DFT results

r²SCAN gives the Al<sub>Zr</sub>–Y<sub>Zr</sub> pair in HZO (Pc) (polar orthorhombic, layer-by-layer Hf/Zr ordering on (001), defect charge 0) (remark: such values missed their lab check, which had only other elements) a Hf 4f E<sub>B</sub>(defective) − E<sub>B</sub>(pristine) in the initial-state picture for an atom 4.6 Å from the defect centre of -0.02 eV, a Hf 4f E<sub>B</sub>(defective) − E<sub>B</sub>(pristine) in the initial-state picture for an atom 5.3 Å from the defect centre of -0.24 eV and a Zr 3d E<sub>B</sub>(defective) − E<sub>B</sub>(pristine) in the initial-state picture for an atom 5.4 Å from the defect centre of -0.22 eV.

r²SCAN gives the In<sub>Hf</sub>–S<sub>O</sub> pair in m-hafnium oxide (charge state -1, at the O site coordinated by 3 Hf at 2.04–2.14 Å) (remark: such values missed their lab check, which had only other elements; the frozen core may make Hf's shifts 10 to 20% too large) a Hf 4f E<sub>B</sub>(defective) − E<sub>B</sub>(pristine) in the initial-state picture for an atom 3.0 Å from the defect centre of -0.19 eV, a Hf 4f E<sub>B</sub>(defective) − E<sub>B</sub>(pristine) in the initial-state picture for an atom 3.1 Å from the defect centre of -0.20 eV, a Hf 4f E<sub>B</sub>(defective) − E<sub>B</sub>(pristine) in the initial-state picture for an atom 3.3 Å from the defect centre of -0.17 eV and a Hf 4f E<sub>B</sub>(defective) − E<sub>B</sub>(pristine) in the initial-state picture for an atom 3.9 Å from the defect centre of -0.31 eV.